First-principles data

[GGA-PBEsol] tetragonal BeK₂F₄ [I4̄2m, no. 121]: formation energy = -2.94 eV per atom
[HSE] tetragonal Ba₂GaNbO₆ [P4/mmm, no. 123], -2.4% uniaxial strain along [100]: calculated band gap = 2.11 eV